Simulation summary

Within MS0, SnSi7 (space group R3m) (-2% biaxial strain in the (0001) plane) is found to have a strain-induced change in total energy of 12.43 meV per atom and a mean in-plane stress (negative in compression) of -4.647 GPa.
Ti4W (space group R-3m) was studied in PET-OMat-S (machine-learned potential), where its atomic volume equals 16.8 Å^3/atom.
InGaAlN3 (space group P3m1) (-3% biaxial strain in the (11-20) plane) was studied in PET-OMat-S (machine-learned potential), where its atomic volume equals 12.2 Å^3/atom.
Within hybrid DFT (HSE06), Mo3CP2 (space group R32) (remark: doubtful: it includes the strain energy of another functional's geometry) is found to have an E_mix (ref. MoP and MoC, both P-6m2) of 201.3 meV per atom.
Within DFT (r2SCAN), V3Mo5 (space group P4/mmm) (-0.5% (001) biaxial strain) (remark: without LO-TO splitting) is found to have a highest phonon wavenumber at q = 0 (without LO–TO splitting) of 309 cm^-1.
Within PET-MAD-S 1.6 (machine-learned potential), W4AlGa (space group Cmmm) is found to have an atomic volume of 15.5 Å^3/atom.
Within SOGGA, SrLuPt2Ga2 (space group P-3m1) is found to have a calculated band gap E_g of 0.00 eV.
SrCl4 (space group P-1) was studied in DFT (PBEsol), where its frequency of the lowest Γ-point optical mode (negative values denote imaginary frequencies) equals 38.89 cm^-1, its average ε_∞ equals 3.554 and its directionally averaged long-wavelength refractive index equals 1.885.
Within DFT (PBEsol), HfTiMoZn (space group F-43m) is found to have a bulk modulus K of 153 GPa.
MgZn2O3 (space group P3m1) (+3% (0001) biaxial strain) was studied in DFT (r2SCAN), where its unit-cell parameter a equals 3.324 Å, its unit cell dimension c equals 7.697 Å, its mass density equals 4.578 g/cm³, its mean nearest-neighbor separation equals 1.985 Å, its distance from zinc to the closest atom in its first coordination shell equals 1.986 Å and its longest Zn bond length in the first coordination shell equals 2.011 Å.
TiNi2 (space group Fd-3m) (+1.6% uniaxial strain along [001]) was studied in hybrid DFT (HSE06), where its frequency of the lowest Γ-point optical mode (negative values denote imaginary frequencies) equals -77.71 cm^-1.
Within DFT (r2SCAN), GaIn4P2As3 (space group I-4m2) is found to have an electron effective mass of 0.04 m_0.
Within PET-OMat-S (machine-learned potential), V6GeSn (space group Pm-3) is found to have a G_VRH of 37.30 GPa, a modulus of elasticity (Hill average) of 103.4 GPa, a C11 of 201.6 GPa, a C12 of 126.6 GPa, a C44 of 37.16 GPa and a Poisson's ratio (Voigt–Reuss–Hill average) of 0.386.
Within DFT-LDA, CaMnAs (space group P4/nmm) (fixed BaMnAs cell) is found to have a magnetization M of 0.68 Bohr magnetons per atom.
MnPd2Ga (space group Fm-3m) was studied in DFT (r2SCAN), where its calculated band gap E_g equals 0.00 eV.
Within rVV10, Hf2TeSe4S2 (space group C2) is found to have an atomic volume of 26.0 Å^3/atom.